Compound & Case & Functional & Remark & Result \\
\hline
interstitial O near the a-HfO2/a-InGaZn4O7 interface & 0.1 Å into the amorphous HfO2 from interface 2, bonded to 1 O at charge +2, bonded to 2 Hf + 1 In at charge -2 & HISS & one site in one model; the same calculation in HSE06 missed its lab check & Et − Ev (+2/+1), a-InGaZn4O7 1.27 eV; Et − Ev (+1/0), a-InGaZn4O7 2.03 eV \\
O vacancy with added N near the amorphous Al2O3/amorphous InGaZn4O7 interface & 0.7 Å into the amorphous Al2O3 from interface 1 & hybrid DFT (HSE06) & one site in one model; this method missed its lab check & Et − Ev (0/-1), a-InGaZn4O7 2.23 eV \\